DFT results

TlSe (thallium monoselenide) (F-43m, cubic)
functional: LDA (VWN)
near-Fermi-level density of states (DOS, window half-width ≈ 0.2 eV): 0.681 states/eV per atom
average vF: 4.235 10⁵ m/s

IrGe (Pnma, orthorhombic), +1% (001) biaxial strain
functional: optB88-vdW
near-Fermi-level density of states (DOS, window half-width ≈ 0.2 eV): 0.591 states/eV per atom
ΔE vs. the undeformed cell: 2.775 meV/atom
average in-plane stress (tensile positive): 2.547 GPa

AgNi2Sn (Pmm2, orthorhombic)
functional: PBEsol
remark: doubtful
near-Fermi-level density of states (DOS, window half-width ≈ 0.2 eV): 0.596 states/eV per atom

NbVNi6 (C2/m, monoclinic), uniaxially strained by +2% along [001]
functional: MS2
near-Fermi-level density of states (DOS, window half-width ≈ 0.2 eV): 0.522 states/eV per atom